First-principles data

r2SCAN run on CaAgRhH6 (space group F-43m), neutral H vacancy, 72-atom cell finished: mean radial shift ⟨Δr⟩ of the defect's first neighbours (negative if inward) = -0.042 Å, maximum host-atom displacement = 0.233 Å
r2SCAN run on GaIn₂PSb₂ (space group #156), neutral P on the In site (next to 3 P and 1 Sb), 24-atom supercell finished: mean radial shift ⟨Δr⟩ of the defect's first neighbours (negative if inward) = -0.128 Å, maximum host-atom displacement = 0.218 Å
r2SCAN run on CdAuCs₂O (space group #2), neutral Cs vacancy defect (3-fold site), 30-atom supercell finished: mean radial shift ⟨Δr⟩ of the defect's first neighbours (negative if inward) = 0.182 Å, maximum host-atom displacement = 1.442 Å
PBEsol run on Hg₃Cd₃S₅Te (space group #8), neutral Te on the S site (site 3 of 3), 36-atom supercell finished: mean radial shift ⟨Δr⟩ of the defect's first neighbours (negative if inward) = 0.208 Å, maximum host-atom displacement = 0.276 Å
r2SCAN run on ordered Mg₀.₇₅Hg₀.₂₅S (space group #65), neutral S vacancy defect (next to 1 Hg and 5 Mg), 32-atom supercell finished: mean radial shift ⟨Δr⟩ of the defect's first neighbours (negative if inward) = -0.111 Å, maximum host-atom displacement = 1.477 Å
r2SCAN run on SnGe₁₁ (space group #115), neutral Ge vacancy defect (site 4 of 6), 24-atom supercell finished: mean radial shift ⟨Δr⟩ of the defect's first neighbours (negative if inward) = -0.106 Å, maximum host-atom displacement = 0.125 Å
r2SCAN run on ordered YGa₁.₅Al₁.₅ (space group #166), neutral Y on the Ga site, 32-atom supercell finished: mean radial shift ⟨Δr⟩ of the defect's first neighbours (negative if inward) = 0.064 Å, maximum host-atom displacement = 0.564 Å
r2SCAN run on Sr2TiGaO6 (space group Fm-3m), neutral O vacancy, 30-atom cell finished: mean radial shift ⟨Δr⟩ of the defect's first neighbours (negative if inward) = 0.201 Å, maximum host-atom displacement = 0.211 Å
r2SCAN run on L10 CdPd, neutral Cd on the Pd site, 32-atom supercell finished: mean radial shift ⟨Δr⟩ of the defect's first neighbours (negative if inward) = 0.029 Å, maximum host-atom displacement = 0.076 Å
r2SCAN run on IrSc₃O₆ (space group #148), neutral Ir vacancy defect (site 1 of 2), 40-atom supercell finished: mean radial shift ⟨Δr⟩ of the defect's first neighbours (negative if inward) = 0.106 Å, maximum host-atom displacement = 0.160 Å
r2SCAN+D3(BJ) run on AlGa₃Se₂S₂ (space group #156), neutral Ga on the Se site (site 1 of 2), 32-atom supercell finished: mean radial shift ⟨Δr⟩ of the defect's first neighbours (negative if inward) = 0.170 Å, maximum host-atom displacement = 0.196 Å
r2SCAN run on Al₅Ta₄ (space group #139), neutral Al vacancy defect (next to 8 Al and 4 Ta), 27-atom supercell finished: mean radial shift ⟨Δr⟩ of the defect's first neighbours (negative if inward) = -0.032 Å, maximum host-atom displacement = 0.051 Å